{"compound": "layered LiCoO2", "space_group": "R-3m", "system": "+4.5% uniaxial strain along [0001], other dimensions held", "method": "PBEsol", "energy relative to the unstrained structure [meV/atom]": 9.839, "uniaxial stress σ (positive in tension) [GPa]": 9.258}